First-principles data

[RPBE] C interstitial at the 53° asymmetric GB (12 -10 -2 3)/(-4 -6 10 13) in hcp Ru, rank 50 among 123 sites, lowest MLIP energy first, solute density 0.77 nm⁻² (remark: not checked against measurements): segregation energy from its most stable site in bulk Ru (negative if bound) = -0.35 eV